trivalent Si center back-bonded to two Si atoms and one O atom near the interface of Si(001)/SiO2/HfO2, 0.6 Å into the Si from interface 1, the upper (001) face of Si against SiO2, total charge 0, reaction: Si-H + H′2 → Si-H′ + HH′ by r2SCAN (remark: one path at one site in one model; the same calculation in HSE06 missed its lab check) => E_rel of the initial state (ref. charge-neutral passivated site alone and free H2) 0.57 eV, final-state energy relative to the isolated neutral passivated site and gas-phase H2 0.09 eV
In-Ga-O in the amorphous phase (In:Ga at. ratio 1:1), O atom (neighbours Ga at 1.81 Å (which has 4 O), Ga at 1.89 Å (5 O), In at 2.16 Å (6 O)), quenched, defect-free, sample ID 3, 1 eV broadening applied, energy calibrant: measured ZnO peak by r²SCAN with a full core hole (remark: not checked against measurements; a learned potential made the glass) => absolute height of the 1st of 2 peaks in the oxygen K-edge absorption spectrum 1.20 Mb, O K-edge absorption cross section at the 2nd of 2 peaks 0.83 Mb
the reaction CH3OH* + Cl* → CH3O* + HCl* on Mo(111) by harmonic transition-state theory on r²SCAN+rVV10//rev-vdW-DF2 (remark: the same calculation in rev-vdW-DF2 missed its lab check on barriers; freeing the products takes more than this barrier; a lower minimum lies just before the saddle; no saddle was found on the path; a reactant or product has no intact minimum) => common logarithm of the rate constant of the forward reaction in s⁻¹ per site, at 200 °C and unit coverages -1.1, common logarithm of the rate constant of the forward reaction in s⁻¹ per site, at 300 °C and unit coverages 1.7, common logarithm of the rate constant of the forward reaction in s⁻¹ per site, at 400 °C and unit coverages 3.6
V_O + 1H defect complex in a-InGaZnO4 (3 K/ps quench), total charge +1, r(H–Ga) = 1.65 Å, r(H–In) = 2.02 Å, r(H···O) = 2.58 Å to the nearest O by r2SCAN (remark: a learned potential made the glass; this method's wavenumbers just missed their lab check) => maximum harmonic vibrational wavenumber of H 1568 cm^-1, Bader charge of H -0.46 e
Σ21 (541)[-111] symmetric tilt grain boundary in CsCl-type IrAl by RPBE (remark: not checked against measurements) => interfacial work of separation 2.54 J/m²
Cu2O(100) slab with 5.6 bridge-bonded OH per nm² (native Cu oxide model), H2 adsorbed on a full inhibitor layer of ethanol (bound by EtOH + OH* → C2H5O* + H2O; 5.6 per nm²), A = 1.43 nm² per cell by r²SCAN+rVV10 (remark: this method missed its lab check on layers' densities and losses) => adsorption energy of the intact molecule, negative when bound -0.03 eV
gaseous RhF(OH), name: fluoro(hydroxo)rhodium by ωB97M-V//ωB97X-D3(BJ) (remark: the doublet is spin-contaminated, so the true gap may differ much) => doublet–quartet electronic energy gap (E_D − E_Q) 0.37 eV
one oxygen atom introduced into the amorphous MoN structure, in one cell, at the highest saddle of the easiest endless path, with nearby atoms Mo 1.99, Mo 2.11, Mo 2.12, Mo 2.17 Å away, without zero-point energy by RPBE on rescaled r²SCAN geometries (remark: not checked against measurements; an unconverged hop may be higher; for H in metallic glasses such barriers are mostly above the measured ones; a learned potential made the glass) => energy barrier to permeation per permeating atom measured from gas-phase O2 (S = 1) -0.16 eV